1. LaScIn4 [P6/mmm, no. 191]: GGA-PBEsol V/N 25 Å³/atom
2. kesterite CZGS [I-4, no. 82], +3% biaxial strain in the (100) plane, other dimensions held: r2SCAN meta-GGA (remark: without LO-TO splitting) top zone-centre optical mode 337 cm⁻¹
3. Hf3V3C5N [P4/mmm]: GGA-PBEsol ΔEf -0.7 eV atom⁻¹
4. BaSr2MgSi2O8 [P-3m1], on the lattice of BaCa2MgSi2O8: rigid-ion Morse (force field) min. optical phonon freq. at Γ (imag. as negative) 25.83 cm⁻¹
5. Cd2Hg2SSe3 [P3m1]: DFT-LDA (remark: doubtful: it includes the strain energy of another functional's geometry) ΔEf -0.4 eV atom⁻¹
6. CsScGeBr6 [P312, no. 149]: SevenNet-0 (machine-learned potential) ΔEf -1.5 eV atom⁻¹
7. HfNb2Mn [Immm, no. 71]: HSE06 hybrid DFT V/N 17 Å³/atom
8. LT-zirconium molybdate, -1% uniaxial strain along [010]: PET-OMAD-S (machine-learned potential) energy difference ΔE with respect to the unstrained lattice 0.221 meV per atom, longitudinal stress in uniaxial tension (+) or compression (−) -0.406 GPa
9. ZrPt2S2Te4 [P3m1], +2.25% biaxial strain in the (0001) plane, other dimensions held: optB88-vdW electronic DOS in a window of about ±0.2 eV centered on the Fermi energy 0.472 states/eV per atom, energy difference ΔE with respect to the unstrained lattice 11.22 meV per atom, direction-averaged in-plane stress σip (positive for tension) 2.972 GPa
10. CdPb2S3 [Immm], +0.8% biaxial strain in the (001) plane: GGA-PBEsol (remark: doubtful) mean clamped-ion dielectric constant 14.36, direction-averaged n(0) 3.790
11. LaIrSiN [P4/nmm, no. 129]: GGA-PBEsol min. optical phonon freq. at Γ (imag. as negative) 97.93 cm⁻¹, basal-plane ρe-ph at room temperature 40.52 μΩ·cm, e-ph resistivity at room temperature (I ∥ c) 30.08 μΩ·cm, dimensionless electron–phonon coupling λel-ph 0.517, average distance an electron travels between collisions at room temperature 5.207 nm
12. In4SiGeS2Te4 [Amm2]: WC (remark: doubtful: it includes the strain energy of another functional's geometry) ΔEf -0.2 eV atom⁻¹
13. Sr4ZnAu [P4/mmm, no. 123]: GGA-PBEsol (remark: without LO-TO splitting) top zone-centre optical mode 123 cm⁻¹
14. rhombohedral indium monoselenide, -3% uniaxial strain along [1-100]: rVV10 min. optical phonon freq. at Γ (imag. as negative) 36.69 cm⁻¹
15. La2Sc3P4As [Imm2], +2.4% biaxial strain in the (010) plane: GGA-PBEsol V/N 23 Å³/atom
16. ScCoFeGe2 [I-4m2, no. 119]: DFT-LDA V/N 14 Å³/atom